DFT results

BaSrFeBiO6 in F-43m, cubic was studied in PBE (remark: not the ground state; doubtful), where its DOS within ~0.2 eV of E_F equals 0.040 states/eV per atom and its near-E_F spin polarization equals 34.12 %.